Calculated properties

[r2SCAN ΔSCF] amorphous InGaZnO4 (a-InGaZnO4), hydroxyl's O at interstitial H (charge +1) (remark: a learned potential made the glass; some sites aren't minima in HSE06; some sites include a lasting rearrangement of the glass): site-to-site variation (1σ) in the O 1s core-level shift across 66 sites = 0.44 eV